DFT results

Mn$_2$Sb$_2$O$_5$ (space group No. 164), under an applied pressure of 3 GPa | rev-vdW-DF2 (remark: doubtful: the average over energy may be far from the value at the Fermi level itself, and can even change the other way) | density of states within about 0.2 eV of the Fermi level 0.136 states/eV per atom | spin polarisation near the Fermi level 57.71 %
LiCd$_7$ (space group No. 187) | PBEsol | density of states within about 0.2 eV of the Fermi level 0.284 states/eV per atom